Fe<sub>5</sub>Al<sub>6</sub> [Immm] | r2SCAN | net magnetization: 0.00 μB/atom
Sr<sub>2</sub>Pb<sub>3</sub>O<sub>8</sub> [C2/m] | r2SCAN | average volume per atom: 16.4 Å3/atom
Nd<sub>2</sub>MnGa<sub>6</sub> [Fm-3m] | r2SCAN | average volume per atom: 19.5 Å3/atom
ZnSO<sub>4</sub> [I-4] | r2SCAN | net magnetization: 0.00 μB/atom
AgSn<sub>2</sub>Te<sub>3</sub> (01-12) [P-3m1] | r2SCAN | surface energy per unit area: 0.24 J m⁻²
Cs2SiI6 [Fm-3m] | HSE06 | calculated band gap E<sub>g</sub>: 0.81 eV
LaTh2Si6 [P6/mmm] | derived from the RPA on the volume (on r2SCAN's orbitals) | RPA partial density of Th: 4.17 g/cm^3
Zr<sub>2</sub>Ir<sub>3</sub>Si<sub>5</sub> [Ibam] | r2SCAN | heat of formation: -0.90 eV/atom
HfZrC [C2/m] | PBEsol | net magnetization: 0.00 μB/atom
paramontroseite VO2 [Pnma] | HSE06 | calculated band gap E<sub>g</sub>: 2.38 eV [experiment: VO2 (monoclinic): band gap 0.7 eV (semiconducting phase below 67 C)]
Cs2ZrF6 [P-3m1] | HSE06 | calculated direct gap E<sub>g</sub>^dir: 9.22 eV | calculated energy gap including spin-orbit interaction: 9.17 eV
NbZn<sub>6</sub> [Fm-3m] | r2SCAN | maximum local magnetic moment: 0.69 Bohr magnetons | magnetization: 0.13 T | magnitude of the spin polarization at the Fermi level: 73 % | energy advantage of parallel spin alignment over the best alternative arrangement: 65.3 meV per magnetic atom
Li<sub>2</sub>MnB<sub>5</sub>O<sub>10</sub> [P2<sub>1</sub>/c] | r2SCAN+U | average volume per atom: 10.1 Å3/atom
Ba2MnF6 [P-3m1] | r2SCAN+U | average volume per atom: 15.1 Å3/atom
Zn<sub>3</sub>MnS<sub>4</sub> [P3m1] | r2SCAN+rVV10 | energy lowering from the most stable collinear to a non-collinear spin structure: 15.5 meV per magnetic atom | non-collinear energy gain ΔE at fixed cell and atomic positions: 16.9 meV per magnetic atom | E(lowest coplanar or collinear) − E(noncoplanar): 0.0 meV per magnetic atom | energy gain ΔE of the lowest spin order identified, collinear or noncollinear, vs. the candidate's own order: 15.5 meV per magnetic atom | spin-spin angle θ<sub>ij</sub> of the nearest noncollinear pair: 120 degrees | net moment per magnetic atom from an unconstrained noncollinear calculation: 0.00 Bohr magnetons
Hf<sub>2</sub>Ti<sub>2</sub>C<sub>3</sub> (101) [C2/m] | r2SCAN | surface energy per unit area: 2.08 J m⁻²
NaCuS<sub>2</sub> [Pnnm] | r2SCAN | bulk modulus B<sub>0</sub>: 37 GPa
Li<sub>4</sub>Ni<sub>3</sub>Sn<sub>5</sub>O<sub>16</sub> [P1] | r2SCAN+U | bulk modulus B<sub>0</sub>: 142 GPa
Ca<sub>2</sub>Mn<sub>2</sub>Ni<sub>15</sub> [R-3m] | r2SCAN | ρ: 7.37 g/cm^3 | E<sub>hull</sub> (compound itself excluded from the hull): 34 meV per atom | atomisation energy per atom: 4.33 eV/atom | electronic DOS g(E<sub>F</sub>): 0.94 per eV per atom
YRu<sub>3</sub>B<sub>2</sub> [P6/mmm] | r2SCAN | net magnetization: 0.00 μB/atom
Cs2LiSbCl6 [Fm-3m] | r2SCAN | bulk modulus B<sub>0</sub>: 23 GPa
Cr<sub>2</sub>Rh<sub>3</sub> [Cmcm] | r2SCAN | shear modulus G: 104 GPa | Young's modulus E: 264 GPa
GdFeAl<sub>4</sub> [P2<sub>1</sub>/m] | r2SCAN | ρ: 5.06 g/cm^3 | E<sub>hull</sub> (compound itself excluded from the hull): 99 meV per atom | atomisation energy per atom: 4.17 eV/atom | electronic DOS g(E<sub>F</sub>): 0.33 per eV per atom
Ti5Ga3 [P63/mcm], no spin | r2SCAN | heat of formation: -0.47 eV/atom